solution equilibrium [Co(SO4)(H2O)5]^+ + SO4^2- <=> [Co(SO4)2(H2O)4]^- + H2O (water as solvent), ligand, in any protonation state: sulfate
functional: ωB97M-V/SMD//B3LYP-D4 with 12 explicit outer waters
remark: this method missed its lab check; the method's mean absolute error on like measurements is 2.5 log units
lg K for complex formation at 25 °C: 3.9
standard Gibbs free energy change for the reaction at 25 °C: -22.4 kJ/mol

inner-sphere complexation of [RuBr(H2O)5]²⁺ with Br⁻ in water to give [RuBr2(H2O)4]⁺ and H2O
functional: PBE0-D3(BJ)/SMD//B3LYP-D4 with 12 explicit outer waters
remark: the same calculation in ωB97M-V/SMD missed its lab check; the method's mean absolute error on like measurements is 3.3 log units
lg K for complex formation at 25 °C: 1.1

the aqueous equilibrium [Au(NO3)(H2O)3]²⁺ + NO3⁻ ⇌ [Au(NO3)2(H2O)2]⁺ + H2O, ligand, in any protonation state: nitrate
functional: ωB97M-V/C-PCM//B3LYP-D4 with no outer waters
remark: the same calculation in ωB97M-V/SMD missed its lab check
lg K for complex formation at 25 °C: 17.6

[Pb(C3H4N2)(H2O)3]²⁺ + C3H4N2 ⇌ [Pb(C3H4N2)2(H2O)2]²⁺ + H2O in water, ligand, in any protonation state: imidazole
functional: r2SCAN-D4/SMD//B3LYP-D4 with 12 explicit outer waters
remark: the same calculation in ωB97M-V/SMD missed its lab check; the method's mean absolute error on like measurements is 2.9 log units
lg K for complex formation at 25 °C: -0.1

reaction [Mn(H2O)6]³⁺ + C4H4O6²⁻ ⇌ [Mn(C4H4O6)(H2O)4]⁺ + 2 H2O in aqueous solution, ligand, in any protonation state: L-tartrate
functional: ωB97M-V/C-PCM//B3LYP-D4 with no outer waters
remark: the same calculation in ωB97M-V/SMD missed its lab check
lg K for complex formation at 25 °C: 44.4

binding of the C7H5N2⁻ anion to [Co(H2O)6]²⁺ yielding [Co(C7H6N2)(OH)(H2O)3]⁺ + 2 H2O in water, ligand, in any protonation state: benzimidazole
functional: r2SCAN-D4/SMD//B3LYP-D4 with 12 explicit outer waters
remark: the same calculation in ωB97M-V/SMD missed its lab check; the method's mean absolute error on like measurements is 2.9 log units
lg K for complex formation at 25 °C: 8.3

[Ir(H2O)6]³⁺ + C2H2N3⁻ ⇌ [Ir(C2H3N3)(OH)(H2O)4]²⁺ + H2O in water, ligand, in any protonation state: 1,2,4-triazole
functional: r2SCAN-D4/SMD//B3LYP-D4 with 12 explicit outer waters
remark: the same calculation in ωB97M-V/SMD missed its lab check; the method's mean absolute error on like measurements is 2.9 log units
lg K for complex formation at 25 °C: 20.2

displacement of H2O from [Bi(C3H4N2)(H2O)7]³⁺ by C3H4N2 to form [Bi(C3H4N2)2(H2O)6]³⁺ in aqueous solution, ligand, in any protonation state: pyrazole
functional: ωB97M-V/SMD//B3LYP-D4 with 12 explicit outer waters
remark: this method missed its lab check; the method's mean absolute error on like measurements is 2.5 log units
lg K for complex formation at 25 °C: 1.5
standard Gibbs free energy change for the reaction at 25 °C: -8.8 kJ/mol

aqueous-phase ligand substitution [Ba(H2O)9]²⁺ + HPO4²⁻ → [Ba(HPO4)(H2O)7] + 2 H2O, ligand, in any protonation state: phosphate
functional: ωB97M-V/SMD//B3LYP-D4 with 12 explicit outer waters
remark: this method missed its lab check; the method's mean absolute error on like measurements is 2.5 log units
lg K for complex formation at 25 °C: -2.8
standard Gibbs free energy change for the reaction at 25 °C: 16.3 kJ/mol

[Ce(H2O)8]³⁺ + C2H3O3⁻ ⇌ [Ce(C2H3O3)(H2O)7]²⁺ + H2O in water, ligand, in any protonation state: glycolate
functional: ωB97M-V/SMD//B3LYP-D4 with 12 explicit outer waters
remark: this method missed its lab check; the method's mean absolute error on like measurements is 2.5 log units
lg K for complex formation at 25 °C: 2.7
standard Gibbs free energy change for the reaction at 25 °C: -15.2 kJ/mol

the aqueous equilibrium [Sc(H2O)7]³⁺ + Cl⁻ ⇌ [ScCl(H2O)5]²⁺ + 2 H2O
functional: r2SCAN-D4/SMD//B3LYP-D4 with no outer waters
remark: the same calculation in ωB97M-V/SMD missed its lab check; the method's mean absolute error on like measurements is 10.1 log units
lg K for complex formation at 25 °C: 10.2

complex formation equilibrium [Au(C2H7NO)(H2O)3]³⁺ + C2H7NO ⇄ [Au(C2H7NO)2(H2O)]³⁺ + 2 H2O in aqueous medium, ligand, in any protonation state: ethanolamine
functional: r2SCAN-D4/SMD//B3LYP-D4 with 12 explicit outer waters
remark: the same calculation in ωB97M-V/SMD missed its lab check; the method's mean absolute error on like measurements is 2.9 log units
lg K for complex formation at 25 °C: 9.9

formation of [Cu(CN)2(H2O)2]⁻ from [Cu(CN)(H2O)3] and CN⁻ in aqueous solution with release of H2O, ligand, in any protonation state: cyanide
functional: ωB97M-V/SMD//B3LYP-D4 with 12 explicit outer waters
remark: this method missed its lab check; the method's mean absolute error on like measurements is 2.5 log units
lg K for complex formation at 25 °C: 12.0
standard Gibbs free energy change for the reaction at 25 °C: -68.7 kJ/mol

reaction [Ti(H2O)6]³⁺ + SO4²⁻ ⇌ [Ti(SO4)(H2O)5]⁺ + H2O in aqueous solution, ligand, in any protonation state: sulfate
functional: PBE0-D3(BJ)/SMD//B3LYP-D4 with no outer waters
remark: the same calculation in ωB97M-V/SMD missed its lab check; the method's mean absolute error on like measurements is 10.0 log units
lg K for complex formation at 25 °C: 18.3

the aqueous equilibrium [Ir(H2O)6]³⁺ + C2H3O2⁻ ⇌ [Ir(C2H3O2)(H2O)5]²⁺ + H2O, ligand, in any protonation state: acetate
functional: r2SCAN-D4/SMD//B3LYP-D4 with no outer waters
remark: the same calculation in ωB97M-V/SMD missed its lab check; the method's mean absolute error on like measurements is 10.1 log units
lg K for complex formation at 25 °C: 19.0

the aqueous equilibrium [Sn(H2O)5]²⁺ + NH3 ⇌ [Sn(NH3)(H2O)4]²⁺ + H2O
functional: LC-ωPBE-D3(BJ)/SMD//B3LYP-D4 with no outer waters
remark: the same calculation in ωB97M-V/SMD missed its lab check; the method's mean absolute error on like measurements is 10.4 log units
lg K for complex formation at 25 °C: 7.0

reaction [La(H2O)9]³⁺ + C2H4O7P2⁴⁻ = [La(C2H4O7P2)(H2O)5]⁻ + 4 H2O in water, ligand, in any protonation state: 1-hydroxyethane-1,1-diphosphonate
functional: PBE0-D3(BJ)/SMD//B3LYP-D4 with 12 explicit outer waters
remark: the same calculation in ωB97M-V/SMD missed its lab check; the method's mean absolute error on like measurements is 3.3 log units
lg K for complex formation at 25 °C: 19.2

reaction [Mn(H2O)6]³⁺ + C2O4²⁻ ⇌ [Mn(C2O4)(H2O)4]⁺ + 2 H2O in aqueous solution, ligand, in any protonation state: oxalate
functional: r2SCAN-D4/SMD//B3LYP-D4 with no outer waters
remark: the same calculation in ωB97M-V/SMD missed its lab check; the method's mean absolute error on like measurements is 10.1 log units
lg K for complex formation at 25 °C: 35.0

the aqueous equilibrium [Rh(H2O)6]³⁺ + C2O4²⁻ ⇌ [Rh(C2O4)(H2O)4]⁺ + 2 H2O, ligand, in any protonation state: oxalate
functional: ωB97M-V/C-PCM//B3LYP-D4 with no outer waters
remark: the same calculation in ωB97M-V/SMD missed its lab check
lg K for complex formation at 25 °C: 42.7

[Co(H2O)6]³⁺ + C6H4N3⁻ ⇌ [Co(C6H5N3)(OH)(H2O)4]²⁺ + H2O in water, ligand, in any protonation state: benzotriazole
functional: ωB97M-V/SMD//B3LYP-D4 with 12 explicit outer waters
remark: this method missed its lab check; the method's mean absolute error on like measurements is 2.5 log units
lg K for complex formation at 25 °C: 10.4
standard Gibbs free energy change for the reaction at 25 °C: -59.5 kJ/mol

complex formation in water (C5H7O2⁻ + [Ir(H2O)6]³⁺ ⇌ [Ir(C5H7O2)(H2O)4]²⁺ + 2 H2O), ligand, in any protonation state: acetylacetonate
functional: DLPNO-CCSD(T)/CBS//B3LYP-D4 plus ωB97M-V/SMD solvation with no outer waters
remark: the same calculation in ωB97M-V/SMD missed its lab check; the method's mean absolute error on like measurements is 9.5 log units
lg K for complex formation at 25 °C: 30.9

the aqueous equilibrium [La(C2H4NO2)(H2O)8]²⁺ + C2H4NO2⁻ ⇌ [La(C2H4NO2)2(H2O)5]⁺ + 3 H2O, ligand, in any protonation state: glycinate
functional: r2SCAN-D4/SMD//B3LYP-D4 with 12 explicit outer waters
remark: the same calculation in ωB97M-V/SMD missed its lab check; the method's mean absolute error on like measurements is 2.9 log units
lg K for complex formation at 25 °C: 1.5

the aqueous equilibrium [Al(H2O)6]³⁺ + C9H6NO⁻ ⇌ [Al(C9H6NO)(H2O)4]²⁺ + 2 H2O, ligand, in any protonation state: 8-hydroxyquinolinate
functional: LC-ωPBE-D3(BJ)/SMD//B3LYP-D4 with no outer waters
remark: the same calculation in ωB97M-V/SMD missed its lab check; the method's mean absolute error on like measurements is 10.4 log units
lg K for complex formation at 25 °C: 26.1